Formula & Method & Work of separation [J/m²] & Shortest distance across [Å] & Interface dipole [eV] \\
\hline
RbH(100) [Fm-3m] on MoS2(0001) [R3m] & r2SCAN+rVV10 & 0.265 & 3.45 & -1.05 \\